| Formula | Space group | System | Theory | Remark | Result |
|---|---|---|---|---|---|
| In1 P1 | - | In_i, total magnetization (μB): 1 for q = +2, 0 for q = +1 | HISS | this method missed its lab check | transition level above valence band (+2/+1) 1.06 eV; transition level below conduction band (+2/+1) 0.67 eV |
| alpha-quartz SiO2 | - | Ge_Si-Li_i complex, ground-state configuration in each charge state | HSE06 | not checked against measurements | transition level above valence band (+1/-1) 5.24 eV; pressure coefficient of the transition level's height above the valence band (+1/-1) 91 meV/GPa; pressure coefficient of the transition level's depth below the conduction band (+1/-1) 14 meV/GPa |
| cubic Cd1 Mg3 Te4 | P-43m | Cr_Cd, ordered alloy | DD-RSH-CAM | spin-orbit coupling matters here, and is left out; less sure for a partly filled d or f shell; this method missed its lab check | transition level above valence band (0/-1) 2.51 eV; transition level below conduction band (0/-1) 0.84 eV |
| O1 Zn1 | - | Cu_Zn-In_Zn complex, ground-state configuration in each charge state | DD-r2SCAN | its two charges lie on unlike sites or axes; not checked against measurements | transition level above valence band (+1/0) 2.96 eV; pressure coefficient of the transition level's height above the valence band (+1/0) -2 meV/GPa; pressure coefficient of the transition level's depth below the conduction band (+1/0) 17 meV/GPa |
| As1 Ga1 | - | V_Ga-H_i complex, total magnetization (μB): 1 for q = -1, 0 for q = -2 | HSE06 | - | transition level above valence band (-1/-2) 0.45 eV; transition level below conduction band (-1/-2) 0.90 eV |
| cubic BAs | F-43m | Sc on B's site, in its lowest form at each charge | HSE06 | not checked against measurements | transition level above valence band (+1/0) 0.15 eV; pressure coefficient of the transition level's height above the valence band (+1/0) -11 meV/GPa; pressure coefficient of the transition level's depth below the conduction band (+1/0) 4 meV/GPa |
| zincblende AlP | F-43m | Pd_Al | HSE06 | less sure for a partly filled d or f shell | transition level above valence band (+1/0) 0.54 eV; transition level below conduction band (+1/0) 1.74 eV; transition level above valence band (0/-1) 1.08 eV; transition level below conduction band (0/-1) 1.21 eV |
| MgAl2O4 spinel | Fd-3m | Mn_i | HSE06 | a lower state may be missing; less sure for a partly filled d or f shell; the host's gap may be too narrow; this method missed its lab check | transition level above valence band (+4/+3) 0.85 eV; transition level below conduction band (+4/+3) 6.33 eV; transition level above valence band (+3/+2) 1.96 eV; transition level below conduction band (+3/+2) 5.22 eV; transition level above valence band (+2/+1) 5.54 eV; transition level below conduction band (+2/+1) 1.64 eV |